Calculated properties

(112̄0) AuPSr surface in P6̄m2, 8.6 Å thin film; v2-sregTM; ionization energy 3.56 eV
(100) HfN₅Nb₄ surface in I4/m, 10.5 Å thin film; HISS (remark: doubtful: it includes the strain energy of another functional's geometry); surface energy 1.97 J/m2
Ga₃Ti₁₂Zn in P4/mmm, neutral Vac(Ti) (site 2 of 5), cell size N_atoms = 32; DFT (PBEsol); density of states within about 0.4 eV of the Fermi level 1.106 states/eV per atom
AlAuCa in P6̄2m; DFT (PBEsol); energy of formation -0.67 eV/atom
(101̄0) AuClRb₂ surface in R3̄m, 8.1 Å thin film; hybrid DFT (HSE06); mean distance to the nearest neighbour 3.176 Å; distance between the film's outermost nuclei 9.672 Å; shortest distance between two atoms 2.873 Å
Ag₂IrY₃ in P3̄m1; PET-OMat-S (machine-learned potential); elastic constant C44 31.61 GPa; Poisson's ratio (Hill average) 0.329; longitudinal speed of sound in a polycrystal 3.905 km/s; transverse speed of sound in a polycrystal 1.974 km/s; elastic Debye temperature 233.2 K
Co₄IrTi in F4̄3m; DFT (r2SCAN) (remark: doubtful); lattice constant a 6.625 Å
Cl₄MgTl₂ in C2/m; DFT (PBEsol); mean electron mass 0.80 m_e
S₃Se₂TeZr₃ in P3m1, Sb(Zr) (next to 6 S), 1 out of 12; TM (remark: doubtful: it includes the strain energy of another functional's geometry); substitution energy 4.15 eV
InTe in I4/mcm, Gd(In) (4-fold site), 1 out of 16; PET-OMat-S (machine-learned potential); substitution energy -1.68 eV
(100) AgHf₂Zn₂ surface in P4/mbm, 10.0 Å thin film; DFT (PBEsol); work function 3.77 eV
CNb₂ in P3̄m1, Pb(Nb), 1 out of 18; vdW-DF3-opt1 (remark: doubtful: it includes the strain energy of another functional's geometry); substitution energy 3.63 eV
Nb3WCo2 in P4/mmm; DFT (PBEsol); density of states within about 0.4 eV of the Fermi level 1.126 states/eV per atom; spin polarisation near the Fermi level -0.11 %; largest spin moment on one atom 0.569 μB
(110) Ag₇Au₄Sb surface in C2/m, 11.2 Å thin film; hybrid DFT (HSE06); density of states within about 0.2 eV of the Fermi level 0.213 states/eV per atom
GeIr₃Ni₃Si₅ in Pmm2; DFT (PBEsol); reflectance at 589 nm 48.35 %; refractive index at 589 nm 3.549; extinction coefficient at 589 nm 2.606; refractive index at 193 nm 2.235; extinction coefficient at 193 nm 2.505
TaMoReS6 in Cm, sheet, 1 layer; HSE06+D3; cleavage energy 0.34 J/m2
(010) CuGaSe₃Zn surface in Cm, 7.9 Å thin film; PET-MAD-S 1.6+D3(BJ) (machine-learned potential); surface energy 0.55 J/m2
eulytine (Bi₄O₁₂Si₃), Ir(Si), 1 out of 6; MACE-MPA-0 (machine-learned potential); substitution energy 8.70 eV
AlB₂Rh₅Sc₂ in P4/mbm, neutral Rh(Al), cell size N_atoms = 40; hybrid DFT (HSE06); calculated gap between filled and empty levels 0.000 eV
Al₄MoNbPt₂ in Pmm2, neutral Vac(Pt) (next to 6 Al, 4 Nb and 2 Pt), cell size N_atoms = 32; DFT (r2SCAN); mean outward shift of the defect site's first shell of neighbours -0.144 Å; largest shift of a host atom 0.564 Å
As₃In₆P₂Sb in P1, neutral As(In) (site 6 of 6), 24-atom supercell, elemental reference states; DFT (PBEsol); defect formation energy 1.50 eV
Y2CI2 in R-3m, Ge substituting for C, 1 in 7; HSE06+D3(BJ); substitution energy -0.50 eV
(112̄0) Ag₂CaS₂ surface in P3̄m1, 10.3 Å thin film; LDA+SOC; electron affinity 4.02 eV
N₃YZr₂ in I4/mmm, P(N) (next to 1 Y and 5 Zr), 1 out of 15; r2SCAN+rVV10; density of states within about 0.4 eV of the Fermi level 0.254 states/eV per atom
WTe2 in P-6m2, sheet, 3 layers; rVV10; cleavage energy 0.48 J/m2
Ca4Co8Ga11Ge in Imm2; DFT (r2SCAN); lattice constant a 9.731 Å; lattice constant b 10.42 Å; lattice constant c 7.587 Å
Lu₄O₂S₂Te₃ in C2; B1WC (remark: doubtful: it includes the strain energy of another functional's geometry); energy of mixing from Lu4Te3S4 and Lu4Te3O4 in the C2/m structure 119.6 meV/atom
PdS₃Si in C2/m; r2SCAN+rVV10; lattice constant a 14.01 Å; lattice constant b 3.403 Å; lattice constant c 9.093 Å
Al₃Pt₂, (112̄0)-cut slab, thickness ≈ 8 Å, Ge substituted for the outermost Al; hybrid DFT (HSE06); calculated band gap 0.00 eV
Sc3Cu in Pnma, Li substituting for Cu, 1 in 8; hybrid DFT (HSE06); substitution energy 1.23 eV
(100) Ba₂CrFO₃ surface in P4/nmm, 9.8 Å thin film; DFT (PBEsol); net moment 0.43 μB/atom
Au₃InSc₂ in P3̄m1; DFT (PBEsol); bulk modulus 114 GPa